diffusion of the pair of substitutional Cl and a vacancy on Si sites along the coherent interface of C54 TiSi2(001) with O-terminated α-quartz SiO2(0001), 1 surface cells matched to 1, twisted by 0.1°, SiO2 under -2.9% and -3.4% strain, shortest axis taken as a and longest as c | PBEsol (remark: the same calculation in r2SCAN missed its lab check; an idealized interface) | segregation energy from the same defect in bulk TiSi2 (negative if bound) -3.47 eV